DFT results

Calculations on a freestanding anatase (I41/amd) TiO2 (101) slab with 6 cation layers (2×1 in-plane supercell, bare slab, 2 Gd replacing Ti plus 1 O vacancy in a 39 Å² cell, dopants in the film's middle layers) with r²SCAN+rVV10 (remark: not checked against measurements) yield a solution energy (taking up bixbyite Gd2O3 and giving off rutile TiO2) of 0.952 eV per Gd and a magnitude of the change on doping in the vacuum-level step of 0.26 eV.